DFT results

Formula & Symmetry & System & Theory & DOS within ~0.2 eV of E$_{F}$ [states/eV per atom] \\
\hline
Cu$_{3}$Pt$_{4}$W & I4/mmm, no. 139 & (100) face, 3.9 Å slab & BEEF-vdW & 0.794 \\
Ga$_{3}$CuIr$_{4}$ & I4/mmm, no. 139 & (100) face, 4.2 Å slab & PBEsol & 1.097 \\